Within r²SCAN+rVV10, Nb_2/ML-MoS2 (ML = monolayer) (lowest-energy flat-lying configuration) is found to have a shortest Nb-Nb distance in the cluster of 2.43 Å, a closest contact with a surface S atom of 2.28 Å, a cluster net charge from Bader analysis of 1.82 e, a total Hirshfeld spin moment of the cluster of 0.0 Bohr magnetons and an adhesion energy from a single-point free-cluster reference at the supported geometry (positive if bound) of 4.33 eV. Within r²SCAN+rVV10, Nb_5 on one layer of hexagonal BN (h-BN) (lowest-energy non-flat-lying structure) is found to have a shortest Nb-Nb distance in the cluster of 2.20 Å, a closest contact with a surface N atom of 2.30 Å, a cluster net charge from Bader analysis of 0.91 e, a total Hirshfeld spin moment of the cluster of 0.8 Bohr magnetons and an adhesion energy from a single-point free-cluster reference at the supported geometry (positive if bound) of 2.47 eV. adsorbed Nb cluster of size n = 2 on Cu(111) (lowest-energy flat-lying configuration) was studied in r²SCAN+rVV10, where its shortest Nb-Nb distance in the cluster equals 2.13 Å, its closest contact with a surface Cu atom equals 2.52 Å, its cluster net charge from Bader analysis equals 0.90 e, its total Hirshfeld spin moment of the cluster equals 0.0 Bohr magnetons and its adhesion energy from a single-point free-cluster reference at the supported geometry (positive if bound) equals 5.65 eV. adsorbed Nb cluster of size n = 5 on Ru(0001) (lowest-energy non-flat-lying structure) was studied in r²SCAN+rVV10, where its shortest Nb-Nb distance in the cluster equals 2.58 Å, its closest contact with a surface Ru atom equals 2.48 Å, its cluster net charge from Bader analysis equals 2.59 e, its total Hirshfeld spin moment of the cluster equals 0.0 Bohr magnetons and its adhesion energy from a single-point free-cluster reference at the supported geometry (positive if bound) equals 18.50 eV. adsorbed Nb cluster of size n = 4 on W(110) (lowest-energy flat-lying configuration) was studied in r²SCAN+rVV10, where its shortest Nb-Nb distance in the cluster equals 2.73 Å, its closest contact with a surface W atom equals 2.59 Å, its cluster net charge from Bader analysis equals 1.03 e, its total Hirshfeld spin moment of the cluster equals 0.4 Bohr magnetons and its adhesion energy from a single-point free-cluster reference at the supported geometry (positive if bound) equals 18.30 eV.